DFT results

RbSrH₂F (P4/mmm) | HSE06+BSE | binding energy Eb of the lowest-energy direct exciton: 0.891 eV | E_opt (first bright exciton): 2.854 eV | index of refraction at 589 nm (excitons included): 1.881